First-principles data

Compound & Symmetry & Functional & Result & experiment \\
\hline
CaAc2Ge2 & P4/mbm & r2SCAN+rVV10 & ρ_calc 6.98 g/cm^3; energy relative to competing phases -14 meV atom⁻¹; crystal binding energy relative to isolated atoms 4.45 eV/atom; density of states at the Fermi energy 0.25 per eV per atom & - \\
Ti4AgIn & P4/mmm & r²SCAN & ρ_calc 6.41 g/cm^3; energy relative to competing phases 31 meV atom⁻¹; crystal binding energy relative to isolated atoms 4.11 eV/atom; density of states at the Fermi energy 0.67 per eV per atom & - \\
triclinic V2Cu5O10 & P-1 & r2SCAN+U & ρ_calc 4.88 g/cm^3; energy relative to competing phases 12 meV atom⁻¹ & V2Cu5O10 (stoiberite, P21/c): density = 5 g/cm³ (synthetic, specific gravity) \\
orthorhombic ordered Ba0.5Ca0.5Sn & Cmcm & r²SCAN & ρ_calc 5.03 g/cm^3; energy relative to competing phases 35 meV atom⁻¹; crystal binding energy relative to isolated atoms 3.42 eV/atom; density of states at the Fermi energy 0.32 per eV per atom & - \\
monoclinic Hf3Ca2O8 & C2/m & r²SCAN & ρ_calc 6.75 g/cm^3; energy relative to competing phases 62 meV atom⁻¹; crystal binding energy relative to isolated atoms 7.16 eV/atom & - \\
rhombohedral AlZnAsSe & R3m & r²SCAN & ρ_calc 4.49 g/cm^3; energy relative to competing phases 1 meV atom⁻¹; crystal binding energy relative to isolated atoms 3.35 eV/atom & - \\
orthorhombic ZnSr & Cmcm & r²SCAN & ρ_calc 4.06 g/cm^3; energy relative to competing phases -7 meV atom⁻¹; crystal binding energy relative to isolated atoms 1.83 eV/atom; density of states at the Fermi energy 0.81 per eV per atom & - \\
GdInO3 & Pnma & r²SCAN & ρ_calc 8.06 g/cm^3; energy relative to competing phases 26 meV atom⁻¹; crystal binding energy relative to isolated atoms 5.74 eV/atom & - \\
Nb4FeSi & P4/mcc & r²SCAN & ρ_calc 7.79 g/cm^3; energy relative to competing phases 78 meV atom⁻¹; crystal binding energy relative to isolated atoms 6.09 eV/atom; density of states at the Fermi energy 0.91 per eV per atom & - \\
monoclinic GaMnBaF7 & C2/c & r2SCAN+U & ρ_calc 4.92 g/cm^3; energy relative to competing phases -4 meV atom⁻¹ & - \\
rhombohedral Cu4NaSb2 & R-3m & r2SCAN+rVV10 & ρ_calc 6.69 g/cm^3; energy relative to competing phases 15 meV atom⁻¹; crystal binding energy relative to isolated atoms 3.43 eV/atom; density of states at the Fermi energy 0.24 per eV per atom & - \\
3R delafossite CuYO2 & - & r²SCAN & ρ_calc 5.00 g/cm^3; energy relative to competing phases 21 meV atom⁻¹; crystal binding energy relative to isolated atoms 6.02 eV/atom & - \\
orthorhombic Au2Sc & Imma & r²SCAN & ρ_calc 12.36 g/cm^3; energy relative to competing phases 199 meV atom⁻¹; crystal binding energy relative to isolated atoms 4.27 eV/atom; density of states at the Fermi energy 0.41 per eV per atom & - \\
orthorhombic ZnHf4N2 & Cmcm & r2SCAN+rVV10 & ρ_calc 12.99 g/cm^3; energy relative to competing phases 9 meV atom⁻¹; crystal binding energy relative to isolated atoms 6.72 eV/atom; density of states at the Fermi energy 0.26 per eV per atom & - \\
CaLa2CoO6 & P21/c & r2SCAN+U & ρ_calc 6.10 g/cm^3; energy relative to competing phases 36 meV atom⁻¹ & - \\
monoclinic Mn2TlS4 & P2/m & r²SCAN & ρ_calc 4.63 g/cm^3; energy relative to competing phases 4 meV atom⁻¹; crystal binding energy relative to isolated atoms 3.66 eV/atom; density of states at the Fermi energy 0.40 per eV per atom & - \\
cubic UNiBa2O6 & Fm-3m & r2SCAN+U & ρ_calc 7.61 g/cm^3; energy relative to competing phases -11 meV atom⁻¹ & - \\
orthorhombic Al2La2Ge & Cmcm & r²SCAN & ρ_calc 5.19 g/cm^3; energy relative to competing phases 2 meV atom⁻¹; crystal binding energy relative to isolated atoms 4.51 eV/atom; density of states at the Fermi energy 0.40 per eV per atom & - \\
orthorhombic K2SiAs2 & Ibam & r²SCAN & ρ_calc 2.87 g/cm^3; energy relative to competing phases -90 meV atom⁻¹; crystal binding energy relative to isolated atoms 3.01 eV/atom & - \\
β-nickel monoaluminide & - & r²SCAN & ρ_calc 6.06 g/cm^3; energy relative to competing phases -57 meV atom⁻¹; crystal binding energy relative to isolated atoms 4.80 eV/atom; density of states at the Fermi energy 0.395 per eV per atom & density = 5.9 g/cm³ (B2, approximate) \\
orthorhombic Cd2SrO3 & Cmcm & r²SCAN & ρ_calc 5.93 g/cm^3; energy relative to competing phases 62 meV atom⁻¹; crystal binding energy relative to isolated atoms 3.83 eV/atom & - \\
monoclinic Sn2Li2Se3 & C2/c & r²SCAN & ρ_calc 4.60 g/cm^3; energy relative to competing phases 45 meV atom⁻¹; crystal binding energy relative to isolated atoms 3.29 eV/atom & - \\
hexagonal CdAg4Sr & P-6m2 & r²SCAN & ρ_calc 7.85 g/cm^3; energy relative to competing phases 9 meV atom⁻¹; crystal binding energy relative to isolated atoms 2.58 eV/atom; density of states at the Fermi energy 0.41 per eV per atom & - \\
beta-PtTi & - & r²SCAN & ρ_calc 12.77 g/cm^3; crystal binding energy relative to isolated atoms 6.02 eV/atom; density of states at the Fermi energy 1.241 per eV per atom & - \\
monoclinic ordered BeSnAs0.5P1.5 & C2 & r2SCAN+rVV10 & ρ_calc 4.34 g/cm^3; energy relative to competing phases 2 meV atom⁻¹; crystal binding energy relative to isolated atoms 3.84 eV/atom & - \\
Hf2GeSi & Amm2 & r²SCAN & ρ_calc 10.91 g/cm^3; energy relative to competing phases 27 meV atom⁻¹; crystal binding energy relative to isolated atoms 6.11 eV/atom; density of states at the Fermi energy 0.22 per eV per atom & - \\
orthorhombic Zn9Pd2Y3 & Immm & r²SCAN & ρ_calc 7.27 g/cm^3; energy relative to competing phases 12 meV atom⁻¹; crystal binding energy relative to isolated atoms 2.92 eV/atom; density of states at the Fermi energy 0.49 per eV per atom & - \\
monoclinic V2CrCsO7 & P2/c & r2SCAN+U & ρ_calc 4.52 g/cm^3; energy relative to competing phases 14 meV atom⁻¹ & - \\
tetragonal Ir4Mg3U & P4/mmm & r²SCAN & ρ_calc 13.95 g/cm^3; energy relative to competing phases -22 meV atom⁻¹; crystal binding energy relative to isolated atoms 5.42 eV/atom; density of states at the Fermi energy 0.35 per eV per atom & - \\
IrIn & Pm-3m & r²SCAN & ρ_calc 15.20 g/cm^3; energy relative to competing phases 91 meV atom⁻¹; crystal binding energy relative to isolated atoms 4.88 eV/atom; density of states at the Fermi energy 0.57 per eV per atom & - \\
monoclinic Cu5Pt2 & C2/m & r²SCAN & ρ_calc 13.20 g/cm^3; energy relative to competing phases 34 meV atom⁻¹; density of states at the Fermi energy 0.31 per eV per atom & - \\
YHf3N4 & R-3m & GGA-PBEsol & ρ_calc 11.78 g/cm^3; energy relative to competing phases 14 meV atom⁻¹; density of states at the Fermi energy 0.28 per eV per atom & - \\